r²SCAN+rVV10 shifted to the HSE06 gap predicts that NaMgInCl6 (P-31c) has a refractive index perpendicular to the c axis at 589 nm of 1.77 and a c-axis refractive index at 589 nm of 1.75.
r²SCAN shifted to the HSE06 gap gives Ac4O2S3F2 (P-3m1, No. 164) a refractive index perpendicular to the c axis at 589 nm of 2.17 and a c-axis refractive index at 589 nm of 2.20.
r²SCAN+rVV10 shifted to the HSE06 gap predicts that C3H6CdO6 (C2/c, No. 15) has a refractive index at 589 nm in a direction 15° from the a axis of 1.53, a refractive index n along [010] at λ = 589 nm of 1.62 and a RI at 589 nm (40° from the c axis) of 1.68.
r²SCAN shifted to the HSE06 gap predicts that potassium trifluorostannate(II) (P-1, No. 2) has a RI at 589 nm (39° from the c axis) of 1.67, a refractive index at 589 nm in a direction 9° from the a axis of 1.72 and a n (λ = 589 nm, E at 46° to b) of 1.73.
r²SCAN+rVV10 shifted to the HSE06 gap predicts that C10H13NO5 (P-1, No. 2) has a n (λ = 589 nm, E at 33° to b) of 1.52, a refractive index at 589 nm in a direction 4° from the a axis of 1.91 and a RI at 589 nm (31° from the c axis) of 2.09.
r²SCAN shifted to the HSE06 gap predicts that CaPtNpO6 (P-31c, No. 163) has a refractive index perpendicular to the c axis at 589 nm of 2.48 and a c-axis refractive index at 589 nm of 2.14.
r²SCAN+rVV10 shifted to the HSE06 gap predicts that CsGe2Cl5 (I4/mcm, No. 140) has a refractive index perpendicular to the c axis at 589 nm of 2.05 and a c-axis refractive index at 589 nm of 1.97.
r²SCAN shifted to the HSE06 gap gives CaUO4 (R-3m) a refractive index perpendicular to the c axis at 589 nm of 2.37 and a c-axis refractive index at 589 nm of 2.32.
r²SCAN+rVV10 shifted to the HSE06 gap predicts that Cm2Cl3 (C2/m) has a refractive index n along [010] at λ = 589 nm of 2.49, a refractive index at 589 nm in a direction 45° from the a axis of 2.25 and a RI at 589 nm (18° from the c axis) of 2.55.
r²SCAN+U shifted to the HSE06 gap gives Sr2FePuO6 (P2_1/c, No. 14) a RI at 589 nm (16° from the c axis) of 2.21, a refractive index n along [010] at λ = 589 nm of 2.22 and a refractive index at 589 nm in a direction 19° from the a axis of 2.23.
r²SCAN+rVV10 shifted to the HSE06 gap predicts that Tl2ReCl4F2 (C2/m) has a RI at 589 nm (45° from the c axis) of 1.96, a principal refractive index at 589 nm approximately along b* of 2.13 and a refractive index at 589 nm in a direction 35° from the a axis of 2.17.
r²SCAN shifted to the HSE06 gap gives Rb2Cu3F8 (C2/m, No. 12) a RI at 589 nm (50° from the c axis) of 1.42, a refractive index at 589 nm in a direction 34° from the a axis of 1.45 and a refractive index n along [010] at λ = 589 nm of 1.48.
r²SCAN+rVV10 shifted to the HSE06 gap predicts that AuNpO2(TeO3)2 (C2/m) has a RI at 589 nm (34° from the c axis) of 2.35, a refractive index at 589 nm in a direction 13° from the a axis of 2.45 and a refractive index n along [010] at λ = 589 nm of 2.60.
r²SCAN shifted to the HSE06 gap gives Cs2Te2O5 (Pbca, No. 61) a refractive index along the a axis at 589 nm of 1.88, a refractive index n along [010] at λ = 589 nm of 1.98 and a c-axis refractive index at 589 nm of 1.99.
r²SCAN shifted to the HSE06 gap predicts that tetragonal red lead has a refractive index perpendicular to the c axis at 589 nm of 2.50 and a c-axis refractive index at 589 nm of 2.40. When it is measured, the refractive index is 2.42 (minium, at 589 nm, in the basal plane) and the refractive index is 2.44 (at 670.8 nm, along c).
r²SCAN+U+rVV10 shifted to the HSE06 gap predicts that KVBrCl4 (C2/m, No. 12) has a refractive index n along [010] at λ = 589 nm of 1.91, a refractive index at 589 nm in a direction 23° from the a axis of 2.07 and a RI at 589 nm (48° from the c axis) of 2.11.